Task: estimate the r2SCAN result for an O atom (bonded to 1 In and 2 Ga; 2.83 Å from the defect) at an O vacancy holding one H (charge +1; as H on metal; the missing O was bonded to 1 Ga and 2 Zn; nearest metals Ga at 1.7 Å, Zn at 2.0 Å, Ga at 3.0 Å, Zn at 3.1 Å and Ga at 3.7 Å) in low-density a-InGaZnO$_4$ (ρ = 5.53 g/cm³) (remark: such values missed their lab check; a learned potential made the glass).
Answer: NQCC C_Q for ¹⁷O 6.04 MHz and EFG asymmetry parameter η 0.22